{"formula": "a regular Ge-O bond near the interface of GeO2 on Ge(001)", "case": "1.4 Å into the amorphous GeO2 from interface 1, total charge 0, reaction: Ge-O + H2 → Ge-H + H-O", "xc": "HSE", "remark": "one path at one site in one model; may include a change elsewhere in the stack; not checked against measurements", "energy of the initial state with respect to the neutral site plus free H2 [eV]": 0.18, "energy at the top of the minimum-energy path relative to the unreacted neutral site and isolated H2 [eV]": 1.71, "EFS relative to neutral site + H2(g) [eV]": -0.10}
{"formula": "indium zinc oxide (amorphous, 2 In per 1 Zn)", "case": "O atom (bonded to 3 In and 1 Zn; 2.85 Å from the defect) at an O vacancy holding two H (charge +2; as one H on metal and a hydroxyl; the missing O was bonded to 2 In and 2 Zn; nearest metals Zn at 2.2 Å, In at 2.2 Å, Zn at 2.3 Å, In at 2.6 Å and In at 2.9 Å)", "xc": "HSE06 on r²SCAN geometries", "remark": "such values missed their lab check; a learned potential made the glass; includes a lasting rearrangement of the glass", "NQCC C_Q for ¹⁷O [MHz]": -4.06}
{"formula": "MoO2F2* dissociation to MoOF2* + O* on C2H5/Mo(110) with 3.6 C2H5 species/nm²", "case": "periodic surface cell of 1.12 square nanometres", "xc": "harmonic transition-state theory on rev-vdW-DF2", "remark": "this method missed its lab check on clean surfaces' barriers; the layer rearranges into a higher form than its reference, and a lower one may exist; may be too fast, as any rise to the separated fragments isn't counted", "log10 of the rate constant of the forward reaction in s⁻¹ at 200 °C": 10.0, "log10 of the rate constant of the forward reaction in s⁻¹ at 300 °C": 10.5, "log10 of the rate constant of the forward reaction in s⁻¹ at 400 °C": 10.9, "log₁₀ of the reaction probability per gas-surface collision at 300 °C, without blocking by the layer": 0.0}
{"formula": "ZrO2 (polar orthorhombic, No. 29) doped with Ca and Nb on 6.25% and 12.5% of the cation sites respectively", "case": "unstressed, disorder represented by a single Zr26Nb4Ca2O64 quasirandom cell", "xc": "HSE", "remark": "not checked against measurements", "calculated bandgap energy (counting any defect levels) [eV]": 4.73}
{"formula": "indium gallium oxide (amorphous, 1 In per 5 Ga)", "case": "O atom (bonded to 1 In and 2 Ga; 3.34 Å from the defect) at an O vacancy holding two H (charge +2; as one H on metal and a hydroxyl; the missing O was bonded to 3 Ga; nearest metals Ga at 1.9 Å, Ga at 2.2 Å, Ga at 2.3 Å, In at 3.5 Å and Ga at 3.7 Å)", "xc": "r²SCAN", "remark": "such values missed their lab check; a learned potential made the glass", "NQCC C_Q for ¹⁷O [MHz]": 3.74, "quadrupolar asymmetry": 0.07}
{"formula": "Al", "sg": "Fm-3m", "case": "Cu-Cu pair (Cu on Al's site), 108-site supercell, 4.01 Å apart, on lattice sites 3.99 Å apart, sharing 4 host neighbours", "xc": "RPBE on rescaled r²SCAN geometries", "remark": "the same calculation in r2SCAN missed its lab check on indium's pairs in Cu and Ag; may not be converged with the k-mesh", "Eb (positive if bound) [eV]": 0.006}
{"formula": "layered hexagonal phase of ZnO containing lithium at 4.17% and boron at 4.17% of the cation sites, constrained to stay flat", "case": "unstressed, disorder represented by a single Zn44Li2B2O48 quasirandom cell", "xc": "r²SCAN+rVV10", "remark": "not checked against measurements", "a-axis lattice parameter [angstrom]": 3.352, "c [angstrom]": 4.537}
{"formula": "CuAu-I ordered InGaAs2", "sg": "P-4m2", "case": "Be on Ga's site next to Si on In's site, In and Ga in alternate (001) planes (the real alloy is mostly random), charge 0, C1 symmetry, local vibrational mode: the 2nd highest of 6", "xc": "r²SCAN", "mode kinetic energy fraction on the defect Be": 0.92, "fraction of the mode's kinetic energy on one As atom 2.30 Å from the defect Be atom": 0.02, "angle between the c axis and the displacement of the defect Be atom [deg]": 78}